{"compound": "an isolated pair of neutral Mo and Pd atoms", "system": "lowest electronic state found, spin-unrestricted", "method": "scalar-relativistic r2SCAN", "⟨S²⟩(R = 0.7 Å)": 6.10, "⟨S²⟩(R = 0.8 Å)": 6.06, "⟨S²⟩(R = 0.9 Å)": 6.06, "⟨S²⟩(R = 1 Å)": 6.06, "⟨S²⟩(R = 1.1 Å)": 6.05, "⟨S²⟩(R = 1.2 Å)": 2.00}
{"compound": "an isolated pair of neutral N and Br atoms", "system": "lowest electronic state found, spin-unrestricted", "method": "scalar-relativistic r2SCAN", "⟨S²⟩(R = 0.9 Å)": 2.01, "⟨S²⟩(R = 1 Å)": 2.01, "⟨S²⟩(R = 1.1 Å)": 2.01, "⟨S²⟩(R = 1.2 Å)": 2.01, "⟨S²⟩(R = 1.3 Å)": 2.01, "⟨S²⟩(R = 1.4 Å)": 2.01}
{"compound": "Ta–Re pair (neutral atoms, isolated)", "system": "lowest electronic state found, unrestricted calculation", "method": "scalar-relativistic r2SCAN", "⟨S²⟩(R = 1.6 Å)": 0.14, "⟨S²⟩(R = 1.8 Å)": 0.00, "⟨S²⟩(R = 2 Å)": 1.01}
{"compound": "Y–Te pair (neutral atoms, isolated)", "system": "lowest electronic state found, unrestricted calculation", "method": "scalar-relativistic r2SCAN", "⟨S²⟩(R = 1.4 Å)": 3.76, "⟨S²⟩(R = 1.5 Å)": 1.21, "⟨S²⟩(R = 1.6 Å)": 3.76, "⟨S²⟩(R = 1.8 Å)": 0.76, "⟨S²⟩(R = 2 Å)": 0.75, "⟨S²⟩(R = 2.2 Å)": 0.75}